compound	symmetry	case	method	remark	result
orthorhombic SnCd<sub>2</sub>O<sub>4</sub>	-	point defect Mo<sub>Sn</sub>, 1 in 4	ωB97X	doubtful: the moment doesn't fit the electron count, so bands are partly filled on this k-mesh	computed maximum bandgap in the neighbourhood of the Fermi energy 2.442 eV; computed HOMO-LUMO gap 0.000 eV; cell spin magnetic moment 1.5 Bohr magnetons; highest spin moment of any atom 1.351 Bohr magnetons
hexagonal intermetallic Mg<sub>2</sub>Ni<sub>3</sub>In(11-20)	P6<sub>3</sub>/mmc	7.6 Å film	DFT (PBEsol)	-	vacuum work function 3.91 eV
ilmenite SnCdO<sub>3</sub>	R-3	point defect Y<sub>Sn</sub>, 1 in 8	DD-r2SCANH	-	computed HOMO-LUMO gap 0.000 eV; cell spin magnetic moment 1 Bohr magnetons; highest spin moment of any atom 0.152 Bohr magnetons
rhombohedral intermetallic Sc<sub>4</sub>Pd<sub>2</sub>Al	R-3m	-	HSE06 hybrid DFT	doubtful: it includes the strain energy of another functional's geometry	E<sub>f</sub> -0.71 eV/atom
tetragonal intermetallic W<sub>3</sub>RuIr<sub>2</sub>(101)	P4/mmm	10.7 Å film	vdW-DF-C09	-	vacuum work function 4.27 eV
NaCoNi2O6	C2/m	(100) surface, 9.3 Å film	r2SCAN meta-GGA	-	specific surface energy 1.55 J m-2
monoclinic Zr<sub>3</sub>S<sub>2</sub>Se<sub>3</sub>Te	Cm	two-dimensional (2D) nanosheet, 1 layer	HSE06+D3	-	computed bandgap 0.66 eV
monoclinic yttrium indium selenide YInSe<sub>3</sub>(100)	P2<sub>1</sub>/m	20.9 Å film	r2SCAN meta-GGA	-	E<sub>vac</sub> − E<sub>CBM</sub> 3.87 eV
monoclinic hafnium cobalt nickel silicide Hf<sub>3</sub>Co<sub>2</sub>Ni<sub>4</sub>Si<sub>6</sub>	C2/m	point defect Si<sub>Co</sub><sup>×</sup>, 45-atom cell	r2SCAN meta-GGA	-	density of states N(E) averaged over approximately E<sub>F</sub> ± 0.4 eV 0.385 states/eV per atom; degree of spin polarisation around E<sub>F</sub> -11.81 %; cell spin magnetic moment 7.374 Bohr magnetons; highest spin moment of any atom 1.027 Bohr magnetons
orthorhombic intermetallic Ca<sub>3</sub>Mg<sub>2</sub>In<sub>2</sub>	Immm	-	HSE06 hybrid DFT	-	density of states N(E) averaged over approximately E<sub>F</sub> ± 0.2 eV 0.353 states/eV per atom
rhombohedral tantalum ruthenium nickel silicide Ta<sub>2</sub>RuNiSi<sub>2</sub>	R3m	-	DFT (PBEsol)	-	θ<sub>D</sub> from elastic constants 388.7 K
intermetallic Ti<sub>2</sub>Pd<sub>2</sub>Ag	-	(100) thin film, about 15 Å thick (on the ordered crystal's own axes), with Au for the outermost Pd	DFT (PBEsol)	-	density of states N(E) averaged over approximately E<sub>F</sub> ± 0.2 eV 1.082 states/eV per atom; degree of spin polarisation around E<sub>F</sub> 8.04 %; highest spin moment of any atom 0.793 Bohr magnetons
La2NiO4	Cmce	Pb substituting for La, 25% Pb	optB86b-vdW	-	density of states N(E) averaged over approximately E<sub>F</sub> ± 0.4 eV 0.221 states/eV per atom; degree of spin polarisation around E<sub>F</sub> -3.88 %; cell spin magnetic moment 1.824 Bohr magnetons; highest spin moment of any atom 0.754 Bohr magnetons
orthorhombic scandium germanide ScGe<sub>2</sub>(100)	Cmcm	7.7 Å film	DFT (PBEsol)	-	specific surface energy 1.51 J m-2
rhombohedral Hg<sub>3</sub>Cd<sub>2</sub>S<sub>2</sub>Te<sub>3</sub>	R3m	-	Stillinger-Weber (force field)	-	min. optical phonon freq. at Γ (imag. as negative) 26.55 cm^-1
monoclinic ZrHf<sub>4</sub>Se<sub>8</sub>Te<sub>2</sub>	Cm	-	r2SCAN+D3(BJ)	doubtful: the gap is so narrow that the bands may be crossed or inverted	computed lowest direct band-gap energy E<sub>dir</sub> 0.235 eV